{"formula": "CsHgBr3", "sg": "P3121", "xc": "r2SCAN+rVV10", "average Bader charge of Cs [e]": 0.87, "average Bader charge of Hg [e]": 0.71, "average Bader charge of Br [e]": -0.53}
{"formula": "neodymium rhenium boride (Nd2Re3B6)", "sg": "C2/c, #15", "xc": "r2SCAN", "average Bader charge of Nd [e]": 1.52, "average Bader charge of Re [e]": 0.17, "average Bader charge of B [e]": -0.59}
{"formula": "Ba3Rh7B2", "sg": "R-3m", "xc": "r2SCAN", "average Bader charge of Ba [e]": 1.12, "average Bader charge of Rh [e]": -0.49, "average Bader charge of B [e]": 0.05}
{"formula": "ordered Cs0.5Rb0.5Te0.5Se1.5", "sg": "C2/m, #12", "xc": "r2SCAN+rVV10", "average Bader charge of Cs [e]": 0.80, "average Bader charge of Rb [e]": 0.81, "average Bader charge of Te [e]": 0.74, "average Bader charge of Se [e]": -0.78}
{"formula": "BaInGeF", "sg": "P4/nmm, #129", "xc": "r2SCAN+rVV10", "average Bader charge of Ba [e]": 1.54, "average Bader charge of In [e]": 0.23, "average Bader charge of Ge [e]": -0.90, "average Bader charge of F [e]": -0.87}
{"formula": "C6H12N2O5S", "sg": "P-1, #2", "xc": "r2SCAN+rVV10", "average Bader charge of C [e]": 0.23, "average Bader charge of H [e]": 0.34, "average Bader charge of O [e]": -1.39, "average Bader charge of N [e]": -1.27, "average Bader charge of S [e]": 4.05}
{"formula": "Sr6Si2O", "sg": "P21/c, #14", "xc": "r2SCAN", "average Bader charge of Sr [e]": 1.25, "average Bader charge of Si [e]": -2.53, "average Bader charge of O [e]": -1.57}
{"formula": "MgAuGa", "sg": "P-62m", "xc": "r2SCAN", "average Bader charge of Mg [e]": 1.62, "average Bader charge of Au [e]": -1.69, "average Bader charge of Ga [e]": 0.07}
{"formula": "niobium cobalt aluminum carbide (Nb3CoAl2C)", "sg": "Fd-3m, #227", "xc": "r2SCAN", "average Bader charge of Nb [e]": 1.00, "average Bader charge of Co [e]": -2.80, "average Bader charge of Al [e]": 0.88, "average Bader charge of C [e]": -1.96}
{"formula": "HfNbAs", "sg": "Pnma", "xc": "r2SCAN", "average Bader charge of Hf [e]": 1.29, "average Bader charge of Nb [e]": 0.36, "average Bader charge of As [e]": -1.65}
{"formula": "SrAgCuSe2", "sg": "C2/m", "xc": "r2SCAN", "average Bader charge of Ag [e]": 0.28, "average Bader charge of Sr [e]": 1.50, "average Bader charge of Cu [e]": 0.26, "average Bader charge of Se [e]": -1.02}
{"formula": "La6SbS5", "sg": "C2/m", "xc": "r2SCAN+rVV10", "average Bader charge of La [e]": 1.58, "average Bader charge of Sb [e]": -1.68, "average Bader charge of S [e]": -1.55}
{"formula": "SeOCl2", "sg": "P21/c, #14", "xc": "r2SCAN+rVV10", "average Bader charge of Se [e]": 1.68, "average Bader charge of Cl [e]": -0.34, "average Bader charge of O [e]": -1.00}
{"formula": "KSc(CO3)2", "sg": "R-3, #148", "xc": "r2SCAN", "average Bader charge of K [e]": 0.89, "average Bader charge of Sc [e]": 2.21, "average Bader charge of C [e]": 2.40, "average Bader charge of O [e]": -1.32}
{"formula": "copper ruthenium oxide (Cu3RuO6)", "sg": "R-3, #148", "xc": "r2SCAN+U", "average Bader charge of Cu [e]": 1.25, "average Bader charge of Ru [e]": 2.21, "average Bader charge of O [e]": -0.99}
{"formula": "tantalum iridium boride (Ta2Ir3B5)", "sg": "Imm2, #44", "xc": "r2SCAN", "average Bader charge of Ta [e]": 1.64, "average Bader charge of Ir [e]": -0.62, "average Bader charge of B [e]": -0.29}
{"formula": "niobium iron germanide (Nb2FeGe2)", "sg": "C2/m, #12", "xc": "r2SCAN", "average Bader charge of Nb [e]": 1.01, "average Bader charge of Fe [e]": -0.21, "average Bader charge of Ge [e]": -0.90}
{"formula": "Th(CO3)2", "sg": "C2/c, #15", "xc": "r2SCAN", "average Bader charge of Th [e]": 2.97, "average Bader charge of C [e]": 2.40, "average Bader charge of O [e]": -1.30}
{"formula": "Ac2NSBr", "sg": "C2/m", "xc": "r2SCAN+rVV10", "average Bader charge of Ac [e]": 2.02, "average Bader charge of N [e]": -1.87, "average Bader charge of S [e]": -1.39, "average Bader charge of Br [e]": -0.79}
{"formula": "intermetallic ZrMnGa5", "sg": "P4/mmm, #123", "xc": "r2SCAN", "average Bader charge of Zr [e]": 1.35, "average Bader charge of Mn [e]": 0.10, "average Bader charge of Ga [e]": -0.29}
{"formula": "CuMg6ZnO8", "sg": "P4/mmm", "xc": "r2SCAN+U", "average Bader charge of Cu [e]": 1.09, "average Bader charge of Mg [e]": 1.75, "average Bader charge of Zn [e]": 1.30, "average Bader charge of O [e]": -1.61}
{"formula": "intermetallic Ti2PtAgAl2", "sg": "P-6m2, #187", "xc": "r2SCAN", "average Bader charge of Ti [e]": 1.27, "average Bader charge of Pt [e]": -3.22, "average Bader charge of Ag [e]": -1.99, "average Bader charge of Al [e]": 1.34}
{"formula": "TiCo4Al", "sg": "F-43m", "xc": "r2SCAN", "average Bader charge of Ti [e]": 1.40, "average Bader charge of Co [e]": -0.66, "average Bader charge of Al [e]": 1.23}
{"formula": "chromium titanium tin oxide (CrTiSnO6)", "sg": "P42nm, #102", "xc": "r2SCAN+U", "average Bader charge of Cr [e]": 2.13, "average Bader charge of Ti [e]": 2.43, "average Bader charge of Sn [e]": 2.61, "average Bader charge of O [e]": -1.20}
{"formula": "TaO(AsO4)", "sg": "Pnma, #62", "xc": "r2SCAN", "average Bader charge of Ta [e]": 3.14, "average Bader charge of As [e]": 2.99, "average Bader charge of O [e]": -1.23}
{"formula": "intermetallic NdGa6", "sg": "P4/nbm, #125", "xc": "r2SCAN", "average Bader charge of Nd [e]": 1.39, "average Bader charge of Ga [e]": -0.23}
{"formula": "intermetallic Ba3Ag2Au", "sg": "Cmmm, #65", "xc": "r2SCAN", "average Bader charge of Ba [e]": 1.17, "average Bader charge of Ag [e]": -1.07, "average Bader charge of Au [e]": -1.35}
{"formula": "C28H20Cl8N4O10", "sg": "P-1, #2", "xc": "r2SCAN+rVV10", "average Bader charge of C [e]": 0.15, "average Bader charge of H [e]": 0.10, "average Bader charge of O [e]": -0.61, "average Bader charge of N [e]": 0.37, "average Bader charge of Cl [e]": -0.19}
{"formula": "MnInO3", "sg": "P63cm", "xc": "r2SCAN+U", "average Bader charge of Mn [e]": 1.80, "average Bader charge of In [e]": 2.00, "average Bader charge of O [e]": -1.27}
{"formula": "LaRhZn", "sg": "Pnma", "xc": "r2SCAN", "average Bader charge of La [e]": 1.35, "average Bader charge of Rh [e]": -1.26, "average Bader charge of Zn [e]": -0.09}
{"formula": "intermetallic Y3MgIn2", "sg": "Cmmm, #65", "xc": "r2SCAN", "average Bader charge of Y [e]": 1.32, "average Bader charge of Mg [e]": 0.00, "average Bader charge of In [e]": -1.98}
{"formula": "intermetallic Hf6Co2Pt", "sg": "Immm, #71", "xc": "r2SCAN", "average Bader charge of Hf [e]": 1.12, "average Bader charge of Co [e]": -2.03, "average Bader charge of Pt [e]": -2.66}